First-principles data

[r²SCAN] Au2InSb(100) surface [Pmmn], film 8.7 angstroms in thickness: theoretical energy band gap = 0.00 eV
[r²SCAN] Ga9Cu2Sc3 [Immm], neutral Cu self-interstitial (Cu_i), supercell size: 42 atoms: maximum host-atom displacement = 0.779 angstrom
[LDA] In2PSb(100) surface [C2], film 17.5 angstroms in thickness: ionization potential (IP) = 4.87 eV
[PBEsol] La2Cu6P3 [P-62m]: lowest optical-branch frequency at the BZ center (negative for an imaginary mode) = 85.21 cm^-1
[BEEF-vdW] Al2Ru3TaTi4(110) surface [P4mm], film 6.4 angstroms in thickness: work function φ = 4.58 eV
[rev-vdW-DF2] Pb2Pt(100) surface [I4/mcm], film 10.5 angstroms in thickness: work function φ = 3.96 eV
[r²SCAN] In2ZnSiO6 [R-3], substitutional Ga on the Si site (GaSi), substitution level 1/4: a-axis lattice constant = 5.301 angstrom, lattice constant c = 13.13 angstrom, ⟨d⟩ from the doped site to its 6 NNs = 1.963 angstrom, relative change in mean atomic volume = 2.362 %
[AM05] VAg2KO4 [I-42m]: theoretical widest band gap in the vicinity of the Fermi level = 1.160 eV, theoretical HOMO-LUMO energy gap ΔE_HL = 1.160 eV